Within r²SCAN, YScAuZn (F-43m) is found to have a formation energy per atom of -0.62 eV atom⁻¹.